First-principles data

Compound	Symmetry	System	Method	Remark	Result
Lu4Si3GeO14	No. 166	-	PBEsol	doubtful: two programs disagree under PBEsol	50th-percentile optical transition energy 10.21 eV
BaZrO3	No. 140	shear strain of +2.25% between the [100] and [001] directions	optPBE-vdW	-	50th-percentile optical transition energy 7.966 eV; strain energy 1.888 meV atom⁻¹; shear stress 1.834 GPa
CuGa4AlTe8	No. 111	-	r2SCAN	-	50th-percentile optical transition energy 3.890 eV
BaAgPO4	P-42c	-	TASK	-	50th-percentile optical transition energy 13.23 eV
hexagonal WSi2	No. 180	+1% uniaxial strain parallel to [0001]	r2SCAN	-	50th-percentile optical transition energy 3.361 eV; strain energy 1.454 meV atom⁻¹; uniaxial tensile stress (negative in compression) 3.482 GPa
Cs2AuRhF6	Fm-3m	on the lattice of Cs2AgRhF6	PBEsol	-	50th-percentile optical transition energy 2.961 eV
Al2F3	No. 12	same cell size and shape as In2F3	evGW@r²SCAN	-	50th-percentile optical transition energy 3.678 eV
Mg2ZrTiO6	R3	+3% biaxial strain in the (11-20) plane	r2SCAN	-	50th-percentile optical transition energy 7.539 eV; strain energy 17.11 meV atom⁻¹; average in-plane normal stress (+ tensile, − compressive) 8.336 GPa
rock-salt MgTe	-	+0.5% uniaxial strain parallel to [001]	mBEEF	-	50th-percentile optical transition energy 4.917 eV; strain energy 0.163 meV atom⁻¹; uniaxial tensile stress (negative in compression) 0.408 GPa
Li2Ge2S3	No. 12	same cell size and shape as Li2Ge2Se3	PBEsol	-	50th-percentile optical transition energy 3.182 eV
Ca3WO6	P21/c	-	PBEsol	-	50th-percentile optical transition energy 7.588 eV
tetragonal WO3	No. 130	-0.75% uniaxial strain parallel to [001]	r2SCAN	-	50th-percentile optical transition energy 5.094 eV; strain energy 0.521 meV atom⁻¹; uniaxial tensile stress (negative in compression) -1.379 GPa
double perovskite Sr2AlTaO6	No. 225	+1.5% (110) biaxial strain, out-of-plane dimension fixed	PBEsol	-	50th-percentile optical transition energy 8.439 eV; strain energy 6.626 meV atom⁻¹; average in-plane normal stress (+ tensile, − compressive) 6.172 GPa
PbAl2HfO6	No. 38	-	r²SCAN+rVV10	-	50th-percentile optical transition energy 8.523 eV
Ca3MgS4	No. 65	-	r2SCAN	-	50th-percentile optical transition energy 6.958 eV
N	Immm	at 3 GPa	HSE06+BSE	-	50th-percentile optical transition energy 12.54 eV